Simulation summary

We ran r2SCAN on IrAgLi2F8 (space group Cmmm) and found that its electron mass (along c) is 1.4 m_e and its electron mass (along b) is 14 m_e.

We ran r2SCAN+rVV10 on C18H10FeN6Pd (space group Pnnm) and found that its electron mass (along b) is 1.5 m_e, its electron mass (along c) is 3.8 m_e and its electron mass (along a) is 4.7 m_e.

We ran r2SCAN on KGe (space group I4_1/acd) and found that its electron mass (in the ab plane) is 0.36 m_e and its electron mass (along c) is 0.43 m_e.

We ran r2SCAN on K2CuFeC6N6 (space group C2/m) and found that its electron mass (along b) is 7.6 m_e.

When K2NiF4-type SnSr2O4 (space group I4/mmm) is calculated with r2SCAN, the electron mass (in the ab plane) is 0.36 m_e and the electron mass (along c) is 0.42 m_e.

We ran r2SCAN on Ti2CaBaO6 (space group Amm2) and found that its electron mass (along a) is 0.57 m_e, its electron mass (along b) is 0.58 m_e and its electron mass (along c) is 31 m_e.

We ran r2SCAN on La2H2TeSe (space group P-3m1) and found that its electron mass (in the ab plane) is 0.36 m_e and its electron mass (along c) is 0.61 m_e.

We ran r2SCAN+U+rVV10 on MoI3 (space group P6_3/mcm) and found that its electron mass (in the ab plane) is 2.6 m_e and its electron mass (along c) is 0.73 m_e.

When Mo2P4O15 (space group P2_1/c) is calculated with r2SCAN+U, the electron mass (at 7° from c) is 26 m_e.

We ran r2SCAN+rVV10 on C15H10ClNO4S (space group P-1) and found that its electron mass (at 30° from the normal to the bc plane) is 1.2 m_e and its electron mass (at 9° from [110]) is 2.3 m_e.

We ran r2SCAN+rVV10 on Rb5OBrCl2 (space group Immm) and found that its electron mass (along a) is 0.41 m_e, its electron mass (along b) is 0.44 m_e and its electron mass (along c) is 0.47 m_e.

When UCuLiS3 (space group Cmcm) is calculated with r2SCAN, the electron mass (along c) is 1.3 m_e, the electron mass (along a) is 2.7 m_e and the electron mass (along b) is 6.9 m_e.

When ReCO4N3H6 (space group P-1) is calculated with r2SCAN+rVV10, the electron mass (at 7° from a) is 3.5 m_e and the electron mass (at 17° from b) is 27 m_e.

We ran r2SCAN+rVV10 on C8H36N4O16P4 (space group P-1) and found that its electron mass (at 3° from b) is 0.75 m_e, its electron mass (at 24° from [111]) is 0.81 m_e and its electron mass (at 32° from [1−1−1]) is 1.1 m_e.

When Pb6WO12B2 (space group Cmcm) is calculated with r2SCAN+rVV10, the electron mass (along c) is 0.59 m_e, the electron mass (along b) is 0.79 m_e and the electron mass (along a) is 0.86 m_e.

We ran r2SCAN+rVV10 on Cd2CP2O6Cl2·5H2O (space group P-1) and found that its electron mass (at 5° from c) is 0.82 m_e, its electron mass (at 2° from the normal to the ac plane) is 0.89 m_e and its electron mass (at 4° from a) is 1.3 m_e.